Computed values

transition-state theory on rev-vdW-DF2//r²SCAN+rVV10 (no better than guessing on published processes) run on bare TiN(100) vs. amorphous SiO2 (4.1 OH nm⁻²), initial uptake of MoCl5 after the inhibitor ethanol (100 Pa; a full layer wherever it stays), 10 Pa precursor partial pressure (remark: this method missed its lab check on sticking probabilities; first steps on ideal surfaces, not a film's selectivity; one patch of a glass that a learned potential made; the limits are for a further step that takes 1 s or no time; the slab has a lower form; this approach missed its lab check on selectivity; uptake on TiN(100) is rough) finished: lower end of the estimated range of log10 of the TiN(100) versus SiO2 uptake-rate ratio at 250 °C = -7.6, lower end of the estimated range of log10 of the TiN(100) versus SiO2 uptake-rate ratio at 400 °C = -9.1, upper limit of log10 of the uptake rate on TiN(100) over that on SiO2 at 250 °C = -5.0, upper limit of log10 of the uptake rate on TiN(100) over that on SiO2 at 400 °C = -4.3